{"compound": "Y₅Ge₃", "space_group": "P6₃/mcm", "system": "at 6 GPa", "method": "r2SCAN meta-GGA", "mean density of states in a window of roughly ±0.4 eV centred on EF [states/eV per atom]": 0.503}
{"compound": "Ni₃PdSc₄", "space_group": "R3̄m", "system": "-3% biaxial strain in the (0001) plane, other dimensions held", "method": "r2SCAN meta-GGA", "mean density of states in a window of roughly ±0.2 eV centred on EF [states/eV per atom]": 0.625, "strain energy [meV/atom]": 27.29, "⟨σ∥⟩ (tension positive) [GPa]": -9.326}
{"compound": "As₄SO₇", "space_group": "P1̄", "system": "at 6 GPa", "method": "SOGGA", "remark": "doubtful", "hole conductivity effective mass (directional harmonic mean) [m₀]": 1.142}
{"compound": "Ga2TaSbO8", "space_group": "Cmmm", "system": "at 6 GPa", "method": "HSE06 hybrid DFT", "lattice constant a [angstrom]": 6.368, "cell parameter along the b axis [angstrom]": 6.538, "unit cell dimension c [angstrom]": 6.085, "mass density [g cm⁻³]": 7.473, "mean distance to the closest neighbouring atom [angstrom]": 1.960, "shortest Ga–X distance (X in the first shell) [angstrom]": 1.960}
{"compound": "HfGeO₄", "space_group": "I4₁/amd", "method": "PBEsol+U", "hole conductivity effective mass (directional harmonic mean) [m₀]": 2.369}
{"compound": "Ti₂NbSi₃C₆", "space_group": "P3m1", "method": "HSE06 hybrid DFT", "mean density of states in a window of roughly ±0.4 eV centred on EF [states/eV per atom]": 0.195}
{"compound": "V₂WS₂Se₄", "space_group": "P3m1", "method": "DFT-LDA", "remark": "doubtful: it includes the strain energy of another functional's geometry", "heat of formation [eV per atom]": -0.8}
{"compound": "AuCoCaSi₂", "space_group": "I4̄m2", "method": "WC", "theoretical energy band gap [eV]": 0.0}